{"compound": "LaNi3 (0001) surface", "space_group": "R-3m", "system": "terminated by Ni over La", "method": "DFT (r2SCAN)", "work function Φ [eV]": 3.20}
{"compound": "SrAu2Ge2 (103) surface", "space_group": "I4/mmm", "system": "terminated by Au over Ge", "method": "DFT (r2SCAN)", "work function Φ [eV]": 4.00}
{"compound": "WMo3", "space_group": "R-3m", "system": "(11-20) surface, ending in WMo over 2 Mo", "method": "DFT (r2SCAN)", "work function Φ [eV]": 4.73}
{"compound": "ErZn12 (100) surface", "space_group": "I4/mmm", "system": "terminated by Zn over Zn and 4 Zn", "method": "DFT (r2SCAN)", "work function Φ [eV]": 4.26}
{"compound": "BiInS2 (0001) surface", "space_group": "R-3m", "system": "terminated by half a layer of Bi over S", "method": "r2SCAN+rVV10", "work function Φ [eV]": 3.50}
{"compound": "La4Bi3 (211) surface", "space_group": "I-43d", "system": "terminated by La over Bi", "method": "r2SCAN+rVV10", "work function Φ [eV]": 2.27}
{"compound": "Ca2ZnSi3", "space_group": "Fmmm", "system": "(111) surface, ending in ZnSi over 2 Ca", "method": "DFT (r2SCAN)", "work function Φ [eV]": 3.74}
{"compound": "CaLa3Au2", "space_group": "Pmc21", "system": "(011) surface, ending in LaAu over Ca", "method": "DFT (r2SCAN)", "work function Φ [eV]": 2.97}
{"compound": "Ho3Co2Ge3", "space_group": "Cmcm", "system": "(001) surface, ending in Ho over Co", "method": "DFT (r2SCAN)", "work function Φ [eV]": 2.90}
{"compound": "LaIr3 (01-12) surface", "space_group": "R-3m", "system": "terminated by 3 Ir over La", "method": "DFT (r2SCAN)", "work function Φ [eV]": 4.02}
{"compound": "UCr6P4 (0001) surface", "space_group": "P-6m2", "system": "terminated by UCr3P over Cr3P3", "method": "DFT (r2SCAN)", "work function Φ [eV]": 3.74}
{"compound": "Ba6Ga5N", "space_group": "R-3c", "system": "(10-11) surface, ending in Ga over Ba, Ba (out of Ba2Ga) and Ba", "method": "DFT (r2SCAN)", "work function Φ [eV]": 2.24}
{"compound": "VCr2AlB4 (100) surface", "space_group": "Pmmm", "system": "terminated by Cr2B2 over VAlB2", "method": "DFT (r2SCAN)", "work function Φ [eV]": 4.97}
{"compound": "AgInSiSe4", "space_group": "I-4", "system": "(110) surface, ending in half a plane of Se over Se and AgSi", "method": "r2SCAN+rVV10", "work function Φ [eV]": 5.91}
{"compound": "Y3Mg5 (110) surface", "space_group": "Cmmm", "system": "terminated by 2 Mg over YMg", "method": "DFT (r2SCAN)", "work function Φ [eV]": 3.61}
{"compound": "Ca2MnPt3 (10-11) surface", "space_group": "R-3m", "system": "terminated by Ca over MnPt2", "method": "DFT (r2SCAN)", "work function Φ [eV]": 2.26}
{"compound": "CaPt3P (001) surface", "space_group": "P4/nmm", "system": "terminated by Pt over 2 Ca", "method": "DFT (r2SCAN)", "work function Φ [eV]": 3.91}
{"compound": "La3V2N6", "space_group": "I4/mmm", "system": "(103) surface, ending in La over 2 N", "method": "DFT (r2SCAN)", "work function Φ [eV]": 2.46}
{"compound": "CsCl-type ScAu (100) surface", "system": "terminated by half a layer of Au over Sc", "method": "DFT (r2SCAN)", "work function Φ [eV]": 4.24}
{"compound": "SrNiGe2", "space_group": "Cmcm", "system": "(010) surface, ending in Ge over Sr", "method": "DFT (r2SCAN)", "work function Φ [eV]": 3.81}
{"compound": "Fe3Pd4", "space_group": "C2/m", "system": "(31-1) surface, ending in Fe3Pd4 over Fe3Pd4", "method": "DFT (r2SCAN)", "work function Φ [eV]": 4.68}
{"compound": "CaLaSn (103) surface", "space_group": "I4/mmm", "system": "terminated by La over Sn", "method": "DFT (r2SCAN)", "work function Φ [eV]": 2.31}
{"compound": "Pr5Tl3 (110) surface", "space_group": "I4/mcm", "system": "terminated by half a layer of Pr over Tl", "method": "DFT (r2SCAN)", "work function Φ [eV]": 3.08}
{"compound": "RuAl6 (001) surface", "space_group": "Cmcm", "system": "terminated by half a layer of Al over RuAl2", "method": "DFT (r2SCAN)", "work function Φ [eV]": 4.43}
{"compound": "Ba3In4Sn4 (121) surface", "space_group": "Immm", "system": "terminated by In over Sn", "method": "DFT (r2SCAN)", "work function Φ [eV]": 3.48}
{"compound": "NaLi2Ru6O12 (11-20) surface", "space_group": "P-6", "system": "terminated by Li (out of NaLi2) over O", "method": "DFT (r2SCAN)", "work function Φ [eV]": 5.02}
{"compound": "Fe5Al8 (100) surface", "space_group": "I-43m", "system": "terminated by 4 Al over 2 Fe", "method": "DFT (r2SCAN)", "work function Φ [eV]": 4.06}
{"compound": "VMoC (10-10) surface", "space_group": "P3m1", "system": "terminated by V over C", "method": "DFT (r2SCAN)", "work function Φ [eV]": 3.29}
{"compound": "Ti3NiIr2GaAl2 (011) surface", "space_group": "Amm2", "system": "terminated by half a layer of Ga over Ir", "method": "DFT (r2SCAN)", "work function Φ [eV]": 4.48}
{"compound": "Zr4O (01-12) surface", "space_group": "R-3", "system": "terminated by half a layer of Zr over 2 Zr and 2 O", "method": "DFT (r2SCAN)", "work function Φ [eV]": 3.09}
{"compound": "Y3Si (100) surface", "space_group": "Pnma", "system": "terminated by 2 Y over Si", "method": "DFT (r2SCAN)", "work function Φ [eV]": 3.11}
{"compound": "Sc2CuAu", "space_group": "Fm-3m", "system": "(100) surface, ending in CuAu over 2 Sc", "method": "DFT (r2SCAN)", "work function Φ [eV]": 4.41}